Computed values

r2SCAN predicts that CaMgTi2O6 [P42mc, #105] has a net magnetic moment of 0.00 μB per atom.